DFT results

With RPBE on r²SCAN geometries, we obtain for Cd on Rh's site at the coherent twin boundary on (111) in Rh (Fm-3m, #225) (remark: not checked against measurements) a segregation energy at the site closest to the fault plane (negative = bound) of -0.063 eV.
Calculations on Sn on As's site at the coherent twin boundary on (111) in GaAs (F-43m, #216) (rotation twin, q = -1) with HSE06 on r²SCAN geometries (VASP) (remark: not checked against measurements; uncertain by about 0.005 eV from the potential step across the fault) yield a dopant segregation energy at the site closest to the fault plane, taken from the side of the polar fault with the lower dopant energy, negative values meaning segregation is favored of -0.012 eV.
With r²SCAN (VASP), we obtain for Mg on Al's site at the intrinsic stacking fault on (111) in AlSb (F-43m, #216) (q = -1) (remark: not checked against measurements; uncertain by about 0.005 eV from the potential step across the fault) a dopant segregation energy at the site closest to the fault plane, taken from the side of the polar fault with the lower dopant energy, negative values meaning segregation is favored of -0.024 eV.
Calculations on interstitial C at the I2 stacking fault on (0001) in Os (P6_3/mmc, #194) with RPBE on r²SCAN geometries (remark: not checked against measurements) yield a ΔE_seg, most favourable site in the fault, negative values favouring segregation of -1.827 eV.
With RPBE on rescaled r²SCAN geometries (VASP), we obtain for Mo on Ru's site at the intrinsic stacking fault on (111) in Ru (Fm-3m, #225) (remark: not checked against measurements) a segregation energy at the site closest to the fault plane (negative = bound) of -0.016 eV and a segregation energy at the lowest-energy site near the fault (negative = bound) of -0.012 eV.
Calculations on Zr on Ta's site at the stacking fault on (0001) in TaSi2 (P6222) (with a shift of 1/6[2-1-10]) with RPBE on r²SCAN geometries (remark: not checked against measurements) yield a segregation energy at the site closest to the fault plane (negative = bound) of -0.020 eV.
Calculations on I substituting for one Nb atom at a depth of 1.2 Å in Si-terminated NbSi2(10-12) (I displaced from the lattice site after relaxation) with rev-vdW-DF2 (remark: this method missed its lab check on pure metals; a host atom moved far off its site; reference state: a host atom moved far off its site) yield an energy of segregation from the corresponding site 4.1 Å deep to this site (negative if favorable) of -4.82 eV.
With r²SCAN (VASP), we obtain for Ni on Al's site at the coherent twin boundary on (111) in Al (Fm-3m, #225) (remark: not checked against measurements) a segregation energy at the site closest to the fault plane (negative = bound) of 0.023 eV and a segregation energy at the lowest-energy site near the fault (negative = bound) of -0.020 eV.
With DFT (r2SCAN), we obtain for Sn on N's site at the I2 stacking fault on (0001) in InN (P6_3mc, #186) (q = -1) (remark: not checked against measurements) a dopant segregation energy at the site closest to the fault plane, taken from the side of the polar fault with the lower dopant energy, negative values meaning segregation is favored of -0.150 eV.
Calculations on Ge on Mo's site at the stacking fault on (110) in MoSi2 (I4/mmm) (with a shift of 1/4[1-11]) with RPBE on r²SCAN geometries (remark: not checked against measurements) yield a segregation energy at the site closest to the fault plane (negative = bound) of -0.118 eV and a segregation energy at the lowest-energy site near the fault (negative = bound) of -0.280 eV.
With RPBE on r²SCAN geometries, we obtain for Y on W's site at the top of the slip by 1/2[1-11] on (110) in W (Im-3m, #229) (remark: not checked against measurements) a segregation energy at the site closest to the fault plane (negative = bound) of -0.733 eV.
Calculations on O on Si's site at the single Shockley stacking fault (4,2) on (0001) in SiC (P63mc) (6H polytype, Zhdanov numbers counted towards the Si face, charge 0) with HSE06 on r²SCAN geometries (remark: not checked against measurements) yield a segregation energy at the site closest to the fault plane (negative = bound) of 0.026 eV and a segregation energy at the lowest-energy site near the fault (negative = bound) of -0.002 eV.